β-Si3N4 (space group P63/m), Re on Si's site, net spin 0 μB at charge -3 and 1 μB at charge -4; HISS (remark: one charge is never the lowest (negative U); an unsure charge correction); ΔQ (-3/-4): 3.44 amu^½ Å; ΔR_max between charge states -3 and -4: 0.51 Å
adsorbed Ni(CO)₄ on alpha-cristobalite SiO₂(101), 4.9 single SiOH/nm², molecular adsorption, coverage 0.61 nm⁻²; RPBE-D3//r2SCAN+rVV10 (remark: the same calculation in r2SCAN+rVV10 missed its lab check); E_ads (negative for stable adsorption): -0.38 eV
HBr adsorbed on bare Cu(100), coverage 0.99 per nm², intact; r2SCAN+rVV10 (remark: at best metastable, as a reacted form is lower in r2SCAN+rVV10); length of the shortest adsorbate-to-surface Br-Cu bond: 3.11 Å; largest Br-H bond length change upon adsorption: 0.021 Å
a-HfO₂ slab with 6.7 surface OH per nm², reaction [C4H10N]* + HfCp(NMe2)3 → NMe2* + [C4H10N]Hf(C5H5)(NMe2)2 (HfCp(NMe2)3 = (cyclopentadienyl)tris(dimethylamido)hafnium) at a full inhibitor layer of butylamine (bound by BuNH2 + OH* → C4H10N* + H2O; 4.2 per nm²), less one molecule per cell,, 10 Pa gas pressure, 1.19 nm² cell; transition-state theory on optB88-vdW//r2SCAN+rVV10 (remark: not checked against measurements; from a constrained structure, not a true saddle; in the adsorbed product the ligand only bridges to the surface; one patch of a glass that a learned potential made; the constraint may raise the top; with estimated vibrations); log10(k_rev/s⁻¹) at 250 °C: 9.6